Crystal & Symmetry & Case & Theory & Remark & Result \\
\hline
YPt2Ga & P63/mmc & (11-20) surface, 10.8 Å film & r²SCAN & - & surface energy 1.42 J/m² \\
InSbS & C2/m & two-dimensional crystal, 1 layer & HSE06+D3 & - & mean electron effective mass 0.25 electron masses \\
Pb2SnSTeSe & Cm & - & HSE & doubtful & hole mass (harmonic mean over directions) 0.147 m_e \\
GaAl₄As₅ & I4̄m2 & - & GGA-PBEsol & doubtful & mean electron effective mass 0.32 electron masses \\
L10 FePt & P4/mmm & In(Pt), 1 in 16 & GGA-PBEsol & doubtful & net spin moment of the cell 50.55 μB \\
InGaSe₃ & P2₁/m & - & rVV10 & - & lowest optical phonon at the zone centre (negative if imaginary) 24.71 cm⁻¹ \\
Li3Ba2NbN4 & C2/c & (001) surface, 19.1 Å film & HISS+SOC & - & ionization potential 3.71 eV \\
MgCdZn₃Te₅ & R3m & - & r²SCAN & - & hole mass (harmonic mean over directions) 0.323 m_e \\
Nb₁₄RuPt & Cmmm & neutral v(Nb) (site 2 of 6), 32-atom cell & r²SCAN & - & density of states within about 0.4 eV of the Fermi level 0.895 states/eV per atom \\
Ti₂WAl & Fm3̄m & Zr(Ti), 1 in 16 & TM & - & density of states within about 0.4 eV of the Fermi level 0.667 states/eV per atom \\
PtS & P42/mmc & Ag substituting for Pt, 1 in 16 & SCAN & doubtful: the moment doesn't fit the electron count, so bands are partly filled on this k-mesh & net spin moment of the cell 0.778 μB; largest spin moment on one atom 0.179 μB \\
CaInN & P4/nmm & - & PET-OMat-S (machine-learned potential) & - & bulk modulus 69 GPa \\